At the a learned potential, harmonic, on a structure that the potential relaxed and DFT didn't level, ZnBe2P2 (space group P-3m1, trigonal) shows a wavenumber of the lowest-lying q = 0 optical phonon computed with an ML potential (negative for an unstable mode) of 87 cm⁻¹, a ML-potential frequency of the top Gamma-point phonon excluding the LO shift of 503 cm⁻¹, a lowest cell-doubling zone-boundary phonon frequency (MLIP, imaginary modes shown as negative) of 37 cm⁻¹, a frequency of the most unstable phonon mode with a machine-learned interatomic potential (negative, or 0 if all modes are stable) of 0 cm⁻¹, a highest phonon wavenumber calculated with a machine-learning force field of 578 cm⁻¹ and a mean phonon frequency ⟨ω⟩ (MLIP) of 301 cm⁻¹.
According to PET-OMAD, harmonic (on a structure that the potential relaxed and DFT didn't), Ga2InZn (space group R-3m, rhombohedral) has a wavenumber of the lowest-lying q = 0 optical phonon computed with an ML potential (negative for an unstable mode) of 51 cm⁻¹, a ML-potential frequency of the top Gamma-point phonon excluding the LO shift of 191 cm⁻¹, a lowest cell-doubling zone-boundary phonon frequency (MLIP, imaginary modes shown as negative) of -47 cm⁻¹, a frequency of the most unstable phonon mode with a machine-learned interatomic potential (negative, or 0 if all modes are stable) of -47 cm⁻¹ and a highest phonon wavenumber calculated with a machine-learning force field of 191 cm⁻¹.
At the a learned potential, harmonic, on a structure that the potential relaxed and DFT didn't level, ZrTi4H5 (space group P42/n) (element: H) shows a wavenumber of the lowest-lying q = 0 optical phonon computed with an ML potential (negative for an unstable mode) of 83 cm⁻¹, a ML-potential frequency of the top Gamma-point phonon excluding the LO shift of 1577 cm⁻¹, a lowest cell-doubling zone-boundary phonon frequency (MLIP, imaginary modes shown as negative) of 23 cm⁻¹ and a highest phonon wavenumber calculated with a machine-learning force field of 1591 cm⁻¹.
According to a learned potential, harmonic, on a structure that the potential relaxed and DFT didn't, Ir2SnSe2S (space group Pm, monoclinic) (element: Sn) has a wavenumber of the lowest-lying q = 0 optical phonon computed with an ML potential (negative for an unstable mode) of 95 cm⁻¹, a ML-potential frequency of the top Gamma-point phonon excluding the LO shift of 401 cm⁻¹, a lowest cell-doubling zone-boundary phonon frequency (MLIP, imaginary modes shown as negative) of 29 cm⁻¹, a frequency of the most unstable phonon mode with a machine-learned interatomic potential (negative, or 0 if all modes are stable) of 0 cm⁻¹, a highest phonon wavenumber calculated with a machine-learning force field of 406 cm⁻¹ and a mean phonon frequency ⟨ω⟩ (MLIP) of 189 cm⁻¹.
At the PET-OMAD, harmonic (on a structure that the potential relaxed and DFT didn't) level, BiBa6AsN2 (space group P-6m2, hexagonal) (element: Ba) shows a wavenumber of the lowest-lying q = 0 optical phonon computed with an ML potential (negative for an unstable mode) of -29 cm⁻¹, a ML-potential frequency of the top Gamma-point phonon excluding the LO shift of 450 cm⁻¹, a lowest cell-doubling zone-boundary phonon frequency (MLIP, imaginary modes shown as negative) of -28 cm⁻¹, a frequency of the most unstable phonon mode with a machine-learned interatomic potential (negative, or 0 if all modes are stable) of -29 cm⁻¹ and a highest phonon wavenumber calculated with a machine-learning force field of 450 cm⁻¹.
According to a learned potential, harmonic, on a structure that the potential relaxed and DFT didn't, LaIBr2 (space group P21/m) has a wavenumber of the lowest-lying q = 0 optical phonon computed with an ML potential (negative for an unstable mode) of 68 cm⁻¹, a ML-potential frequency of the top Gamma-point phonon excluding the LO shift of 155 cm⁻¹, a lowest cell-doubling zone-boundary phonon frequency (MLIP, imaginary modes shown as negative) of 24 cm⁻¹, a frequency of the most unstable phonon mode with a machine-learned interatomic potential (negative, or 0 if all modes are stable) of 0 cm⁻¹, a highest phonon wavenumber calculated with a machine-learning force field of 180 cm⁻¹ and a mean phonon frequency ⟨ω⟩ (MLIP) of 105 cm⁻¹.
At the a learned potential, harmonic, on a structure that the potential relaxed and DFT didn't level, IrKCs2Cl6 (space group Fm-3m, cubic) (element: Cs) shows a wavenumber of the lowest-lying q = 0 optical phonon computed with an ML potential (negative for an unstable mode) of 30 cm⁻¹, a ML-potential frequency of the top Gamma-point phonon excluding the LO shift of 348 cm⁻¹, a lowest cell-doubling zone-boundary phonon frequency (MLIP, imaginary modes shown as negative) of 33 cm⁻¹, a frequency of the most unstable phonon mode with a machine-learned interatomic potential (negative, or 0 if all modes are stable) of 0 cm⁻¹, a highest phonon wavenumber calculated with a machine-learning force field of 352 cm⁻¹ and a mean phonon frequency ⟨ω⟩ (MLIP) of 145 cm⁻¹.
According to a learned potential, harmonic, on a structure that the potential relaxed and DFT didn't, Ta3O7F (space group Cmmm, orthorhombic) has a wavenumber of the lowest-lying q = 0 optical phonon computed with an ML potential (negative for an unstable mode) of -130 cm⁻¹, a ML-potential frequency of the top Gamma-point phonon excluding the LO shift of 909 cm⁻¹, a lowest cell-doubling zone-boundary phonon frequency (MLIP, imaginary modes shown as negative) of -89 cm⁻¹, a frequency of the most unstable phonon mode with a machine-learned interatomic potential (negative, or 0 if all modes are stable) of -130 cm⁻¹ and a highest phonon wavenumber calculated with a machine-learning force field of 1068 cm⁻¹.
According to a learned potential, harmonic, on a structure that the potential relaxed and DFT didn't, K3Nb3O6(BO3)2 (space group P31m) has a wavenumber of the lowest-lying q = 0 optical phonon computed with an ML potential (negative for an unstable mode) of 83 cm⁻¹, a ML-potential frequency of the top Gamma-point phonon excluding the LO shift of 1342 cm⁻¹, a lowest cell-doubling zone-boundary phonon frequency (MLIP, imaginary modes shown as negative) of 7 cm⁻¹, a frequency of the most unstable phonon mode with a machine-learned interatomic potential (negative, or 0 if all modes are stable) of 0 cm⁻¹, a highest phonon wavenumber calculated with a machine-learning force field of 1445 cm⁻¹ and a mean phonon frequency ⟨ω⟩ (MLIP) of 417 cm⁻¹.
At the a learned potential, harmonic, on a structure that the potential relaxed and DFT didn't level, Li2WO4·H2O (space group P21) shows a wavenumber of the lowest-lying q = 0 optical phonon computed with an ML potential (negative for an unstable mode) of 61 cm⁻¹, a ML-potential frequency of the top Gamma-point phonon excluding the LO shift of 3770 cm⁻¹, a lowest cell-doubling zone-boundary phonon frequency (MLIP, imaginary modes shown as negative) of 28 cm⁻¹, a frequency of the most unstable phonon mode with a machine-learned interatomic potential (negative, or 0 if all modes are stable) of 0 cm⁻¹, a highest phonon wavenumber calculated with a machine-learning force field of 3773 cm⁻¹ and a mean phonon frequency ⟨ω⟩ (MLIP) of 662 cm⁻¹.
According to PET-MAD, harmonic (on a structure that the potential relaxed and DFT didn't), Hf3NaN4 (space group R-3m, rhombohedral) (element: Na) has a wavenumber of the lowest-lying q = 0 optical phonon computed with an ML potential (negative for an unstable mode) of 59 cm⁻¹, a ML-potential frequency of the top Gamma-point phonon excluding the LO shift of 594 cm⁻¹, a lowest cell-doubling zone-boundary phonon frequency (MLIP, imaginary modes shown as negative) of 29 cm⁻¹, a frequency of the most unstable phonon mode with a machine-learned interatomic potential (negative, or 0 if all modes are stable) of 0 cm⁻¹, a highest phonon wavenumber calculated with a machine-learning force field of 641 cm⁻¹ and a mean phonon frequency ⟨ω⟩ (MLIP) of 316 cm⁻¹.
At the PET-MAD, harmonic (on a structure that the potential relaxed and DFT didn't) level, RbIn4Bi3 (space group P4/mmm) (element: Rb) shows a wavenumber of the lowest-lying q = 0 optical phonon computed with an ML potential (negative for an unstable mode) of 29 cm⁻¹, a ML-potential frequency of the top Gamma-point phonon excluding the LO shift of 116 cm⁻¹, a lowest cell-doubling zone-boundary phonon frequency (MLIP, imaginary modes shown as negative) of -7 cm⁻¹, a frequency of the most unstable phonon mode with a machine-learned interatomic potential (negative, or 0 if all modes are stable) of -12 cm⁻¹ and a highest phonon wavenumber calculated with a machine-learning force field of 125 cm⁻¹.
At the a learned potential, harmonic, on a structure that the potential relaxed and DFT didn't level, RbSrAs (space group P4/nmm) (element: Sr) shows a wavenumber of the lowest-lying q = 0 optical phonon computed with an ML potential (negative for an unstable mode) of 27 cm⁻¹, a ML-potential frequency of the top Gamma-point phonon excluding the LO shift of 164 cm⁻¹, a lowest cell-doubling zone-boundary phonon frequency (MLIP, imaginary modes shown as negative) of -25 cm⁻¹, a frequency of the most unstable phonon mode with a machine-learned interatomic potential (negative, or 0 if all modes are stable) of -25 cm⁻¹ and a highest phonon wavenumber calculated with a machine-learning force field of 181 cm⁻¹.
According to a learned potential, harmonic, on a structure that the potential relaxed and DFT didn't, Ir3AsTe3 (space group P63/m, hexagonal) (element: Te) has a wavenumber of the lowest-lying q = 0 optical phonon computed with an ML potential (negative for an unstable mode) of -19 cm⁻¹, a ML-potential frequency of the top Gamma-point phonon excluding the LO shift of 195 cm⁻¹, a lowest cell-doubling zone-boundary phonon frequency (MLIP, imaginary modes shown as negative) of -18 cm⁻¹, a frequency of the most unstable phonon mode with a machine-learned interatomic potential (negative, or 0 if all modes are stable) of -19 cm⁻¹ and a highest phonon wavenumber calculated with a machine-learning force field of 219 cm⁻¹.
According to a learned potential, harmonic, on a structure that the potential relaxed and DFT didn't, tungsten aluminum boride MAB phase has a wavenumber of the lowest-lying q = 0 optical phonon computed with an ML potential (negative for an unstable mode) of 130 cm⁻¹, a ML-potential frequency of the top Gamma-point phonon excluding the LO shift of 748 cm⁻¹, a lowest cell-doubling zone-boundary phonon frequency (MLIP, imaginary modes shown as negative) of 88 cm⁻¹, a frequency of the most unstable phonon mode with a machine-learned interatomic potential (negative, or 0 if all modes are stable) of 0 cm⁻¹, a highest phonon wavenumber calculated with a machine-learning force field of 778 cm⁻¹ and a mean phonon frequency ⟨ω⟩ (MLIP) of 350 cm⁻¹.
At the PET-MAD, harmonic (on a structure that the potential relaxed and DFT didn't) level, Li4N3Cl3 (space group R-3m, rhombohedral) shows a wavenumber of the lowest-lying q = 0 optical phonon computed with an ML potential (negative for an unstable mode) of -111 cm⁻¹, a ML-potential frequency of the top Gamma-point phonon excluding the LO shift of 2237 cm⁻¹, a lowest cell-doubling zone-boundary phonon frequency (MLIP, imaginary modes shown as negative) of -97 cm⁻¹, a frequency of the most unstable phonon mode with a machine-learned interatomic potential (negative, or 0 if all modes are stable) of -111 cm⁻¹ and a highest phonon wavenumber calculated with a machine-learning force field of 2270 cm⁻¹.